Simulation summary

When CuPS3 (P42/mnm) (at 4 GPa) is calculated with GGA-PBEsol (remark: doubtful: the result may have an error that comes from the set-up or the analysis), the electron band mass is 0.97 m_e.

When RuBaPF (P4/nmm) (uniaxial strain ε = -1% along [100]) is calculated with PBEsol+DMFT, the largest screened d-shell local moment in the paramagnetic phase is 0.029 Bohr magnetons, the largest instantaneous d-shell magnetic moment is 1.423 Bohr magnetons and the quasiparticle mass enhancement is 1.099.

When PdPt4 (C2/m) (-1% uniaxial strain along [010]) is calculated with EAM (force field), the elastic strain energy is 0.963 meV atom⁻¹ and the uniaxial stress σ (positive in tension) is -2.072 GPa.

When NaBaSeF (P4/nmm) is calculated with r²SCAN, the formation energy from the elements is -2.65 eV/atom.

We ran WC on In2Ga2Al3P7 (R3m) and found that its calculated band gap is 0.99 eV.

When Ti₂ZrPb₃O₉ (P4/mmm) (under 1.5 GPa) is calculated with GGA-PBEsol, the cell volume per atom is 12.7 A^3/atom.

We ran r²SCAN on Cd₄Pb₂SSe₅ (P3m1) and found that its cell volume per atom is 31.2 A^3/atom.

We ran Stillinger-Weber (force field) on Zn₇CdS₆Se₂ (P3m1) and found that its C44 is 29.91 GPa, its Voigt-Reuss-Hill Poisson ratio ν_VRH is 0.324, its aggregate compressional wave velocity VP is 5.256 km/s, its shear sound speed (polycrystalline) is 2.680 km/s and its θD from elastic constants is 323.1 K.